{"formula": "SiGe (F-43m) with V on 3.12% of the Ge sites (7.3×10²⁰ cm⁻³)", "case": "ordered alloy, periodic array of neutral dopants, at the undoped r2SCAN lattice, no spin-orbit coupling", "xc": "LAK on r2SCAN geometries", "remark": "the same calculation in HSE06 missed its lab check", "rigid-band m*_opt of the dopant-free host at matched hole concentration [m0]": 0.334, "unscreened Drude plasma frequency of the pure host with equivalent rigid-band hole doping [eV]": 1.74}